* gas-phase reaction GeI → Ge + I: PBE0-D3(BJ) (remark: spin-orbit coupling is treated only roughly) d(Ge-I) to the leaving ligand in the reactant 2.525 Å, total Wiberg-Mayer bond order to the dissociating ligand 1.34, relaxed stretching force constant of the bond being broken 161 N/m, net charge on the dissociating ligand in the undissociated reactant from Bader analysis -0.40 e, vertical bond dissociation energy, electronic energy only 311 kJ/mol